With DFT (PBEsol), we obtain for the band of the antisymmetric C-H stretch of CH3 bonded to Si (18 modes per cell) on a-SiO₂ with OSi(CH3)3 and OH surface densities of 2.1 and 2.1 nm⁻² (1.5 nm² supercell) (remark: not checked against measurements; one small patch, and a learned potential made the glass) an infrared intensity I⊥ (per cell, field perpendicular to the surface plane) of 14 km/mol.

Calculations on the band of the umbrella of SnH3 bonded to Si (one mode per cell) at the reacting site after the step SnH4(g) → SnH3* + H* (at the two atoms of one dimer (bare Si and bare Si)) on pristine Si(001)(2×1) (2.4 nm² supercell) with DFT (PBEsol) (remark: not checked against measurements; the product may have lower forms; rough, from few k-points) yield an IIR per cell (in-plane, x + y) of 240 km/mol.